DFT results

DFT (r2SCAN) gives La2BeO4 (lanthanum beryllium oxide) (Pnma) an E_f of -3.35 eV/atom.

DFT (r2SCAN) predicts that Lu2Th3Sn3B (lutetium thorium tin boride) (P6_3/mcm) has an E_f of -0.67 eV/atom.

r2SCANh gives BeThO3 (beryllium thorium oxide) (Pm-3m) an E_f of -3.34 eV/atom.

DFT-PBEsol predicts that Fe3Co3Al4Si2 (iron cobalt aluminum silicide) (Imm2) has an E_f of -0.59 eV/atom.